Within r2SCAN meta-GGA, rhombohedral GePb4S2Se3 (#166) is found to have a calculated band gap of 0.53 eV.
Within HSE06 hybrid DFT, monoclinic Ag8TaZr (#12) is found to have a calculated band gap of 0.00 eV.